Q: What does HSE06-D3(BJ)//r2SCAN+rVV10 with a CCSD(T) cluster correction give for the etch step (*O)SiF3 + F(g) → *O• + SiF4(g) (F• breaking the last Si-O back bond, from the Si side; once the site has reacted with 2 HF) on amorphous SiO2 with 4.1 F per nm² (at a site where one Si atom starts bonded to F at 1.56, F at 1.57, F at 1.57, O at 1.60 Å, 1.45 nm² cell) (remark: this method missed its lab check on barriers; no saddle was found; one patch of a glass that a learned potential made; one site of one small amorphous model; semilocal DFT tends to lower or remove radicals' barriers; the surface is metastable, as it has a lower form)?
A: The effective barrier including desorption, defined as the largest rise from any state to a later state is 0.42 eV.

Task: estimate the RPBE on rescaled rev-vdW-DF2 geometries result for migration of the C atom from a deeper site toward the Al-terminated (110) surface of Al3Ti (θ_C = 1.4 nm⁻², IS: lowest subsurface minimum at depth ≤ 2.15 Å, FS: lowest on-surface minimum) (remark: not checked against measurements).
Answer: effective barrier for the overall process, ZPE not included 1.49 eV